DFT results

[r2SCAN + SOC] Tl2MnGeBr6 (R-3, #148): orbital moments (spins along [1 0.07 0.03], Mn) = 0.014 μB, orbital moments (spins along [0.38 1 0.35], Mn) = 0.014 μB
[r2SCAN] TiCo2/BAs(110) interface: interface energy = 0.71 J/m²
[r2SCAN] RhCu6Au2 (P6/mmm), 197Au Mössbauer spectrum: quadrupole splitting (Au) = -2.22 mm/s, field gradient Vzz (Au) = -21.0 ×10²¹ V/m², field gradient's asymmetry (Au) = 0.00
[r2SCAN+U+rVV10 shifted to the HSE06 gap] Np2VCl8 (C2/m): onset of direct absorption at 10 per μm = 3.96 eV
[r2SCAN with HSE06 band edges] Cd3SiO5 (P4/nmm), O vacancy, site 2c at 0.25 0.25 0.89 (remark: further charges may be stable): transition level above valence band (+2/0) = 2.04 eV, transition level below conduction band (+2/0) = 0.48 eV
[r2SCAN] Sc5InGa3 (P6_3/mcm, #193): Curie Weiss temperature = 45 K
[r2SCAN with HSE06 band edges] Ca4GeN4 (P2_1/c, #14), Ge-site Al, in the growth environment that most promotes this defect: formation energy with Fermi level at valence band top (charge 0) = 1.15 eV
[r2SCAN+rVV10 with HSE06 band edges] TaS2/single-layer BiOCl contact (remark: this method failed a lab check: a barrier's change between two contacts, against spectra): electron barrier = 1.264 eV
[r2SCAN] Y8CuGa2 (C2/m, #12): resistivity times mean free path along worst axis = 65.0 ×10⁻¹⁶ Ω m²
[r2SCAN] SrAu2Zn2 (I4/mmm), 197Au Mössbauer spectrum: quadrupole splitting (Au) = -1.41 mm/s, field gradient Vzz (Au) = -13.3 ×10²¹ V/m², field gradient's asymmetry (Au) = 0.00
[r2SCAN with HSE06 band edges] B-Nb2O5 (C2/c), P on Nb's site, in the growth that favours it most: formation energy with Fermi level in mid gap = 2.96 eV
[r2SCAN] Ba8Pt3Au2 (C2/m, #12): field gradient Vzz (Au) = 1.57 ×10²¹ V/m², field gradient's asymmetry (Au) = 0.76, quadrupole coupling size (Au) = 20.7 MHz, highest NQR line (Au) = 11.3 MHz